transition state of the gas-phase protolysis Ir(Me-amd)(CO)2 + HCl → IrCl(CO)2 + HMe-amd, singlet path; HMe-amd: N,N'-dimethylacetamidine, Me-amd: N,N'-dimethylacetamidinate by ωB97X-D3(BJ) → length of the developing hydrogen–nitrogen bond 1.12 Å, Mayer bond order between the bond-forming H and N atoms 0.63
an intermediate of the gas-phase silylation Ta((CH3)3CN)(N(CH3)2)3 + SiHCl3 → Ta((CH3)3CN)(N(CH3)2)2(SiCl3) + HN(CH3)2, singlet, whose only reacting bonds are the old Ta-N and the new H-N by ωB97X-D3(BJ) → H–N distance (bond formed in the reaction) 1.02 Å, Mayer bond index of the H-N bond that the reaction creates 0.94